amorphous InGaZnO4 of low density (5.24 g/cm³), O atom (bonded to 2 In and 1 Zn; 3.50 Å from the defect) at interstitial H (charge +1; as a hydroxyl; nearest metals Ga at 2.3 Å, Zn at 2.6 Å, Zn at 2.8 Å, Ga at 3.3 Å and In at 3.5 Å) | HSE06 on r²SCAN geometries (remark: such values missed their lab check; a learned potential made the glass) | C_Q(¹⁷O): 5.37 MHz